Calculated properties

We ran HSE06 with spin-orbit coupling where it matters, at 300 K on Ga2Ge2O7 (space group P2/m) and found that its conduction-band DOS effective mass from HSE06 is 0.29 m_e.

We ran r2SCAN meta-GGA on nickel gold nitride (Ni3AuN) (space group Pm-3m) and found that its bulk modulus B is 223 GPa.

When cesium lithium copper telluride (Cs3Li2CuTe3) (space group Cmme) is calculated with r2SCAN+rVV10, the calculated band gap is 2.15 eV.

We ran r2SCAN meta-GGA on the (0001) surface of C18Nb6O2Zr13 (space group R-3m) and found that its F adsorption energy (r2SCAN) is 0.58 eV.

When the (110) surface of Cs2CaGeO4 (space group I-4) is calculated with r2SCAN meta-GGA (remark: perhaps lowered by a distortion), the surface energy σ is 0.71 J m⁻².

We ran r2SCAN meta-GGA on Ti5Ga2C3 (space group R-3m) and found that its E_surf for the lowest-energy termination of the most easily formed face in the C-rich limit is 1.44 J m⁻² and its work function Φ for the most stable facet and termination at the C-rich limit is 4.50 eV.

We ran r2SCANh on Ag2CdSe2SnTe2 (space group Fmm2) and found that its calculated band gap is 0.48 eV.

We ran r2SCAN meta-GGA on ytterbium hafnium tantalum carbide (Yb2HfTa2C5) (space group P2/m) and found that its theoretical density is 12.19 g/cc, its decomposition energy ΔEd (compound minus competing phases) is 57 meV per atom, its E_coh is 7.04 eV/atom and its DOS at EF is 0.59 per eV per atom.

We ran r2SCAN meta-GGA on Fe2TaAl intermetallic (space group P4/mmm) and found that its E_f is -0.27 eV/atom.

We ran r2SCAN meta-GGA on Rh3Cu intermetallic (space group P4/nmm) and found that its V/N is 13.2 Å³ per atom.

When GeNi4O6 (space group Pmma) is calculated with HSE06 hybrid DFT, the calculated band gap is 2.52 eV.

When molybdenum technetium carbide (Mo2Tc2C3) (space group P63/mmc) is calculated with r2SCAN meta-GGA, the V/N is 10.8 Å³ per atom.

When the (102) surface of LaCu4P3 (space group P4/nmm) is calculated with r2SCAN meta-GGA, the electron work function is 4.07 eV.

We ran r2SCAN meta-GGA on sodium yttrium osmium silicide (NaYOs3Si3) (space group P4/nmm) and found that its theoretical density is 9.00 g/cc, its decomposition energy ΔEd (compound minus competing phases) is 190 meV per atom, its E_coh is 5.84 eV/atom and its DOS at EF is 0.46 per eV per atom.

We ran r2SCAN meta-GGA on the (001) surface of Cl8O4U2Zr (space group P-1) and found that its semilocal IP is 7.85 eV and its electron affinity Eea calculated with a semilocal XC functional is 6.40 eV.

When magnesium hafnium zirconium nitride (MgHfZr4N6) (space group Cmmm) is calculated with r2SCAN meta-GGA, the theoretical density is 7.69 g/cc, the decomposition energy ΔEd (compound minus competing phases) is 16 meV per atom, the E_coh is 6.81 eV/atom and the DOS at EF is 0.22 per eV per atom.